PET-OMat-S+D3(BJ) (machine-learned potential) run on GaTeI (P-1, triclinic) finished: ω_max(Γ) of the simulation cell = 246.8 cm⁻¹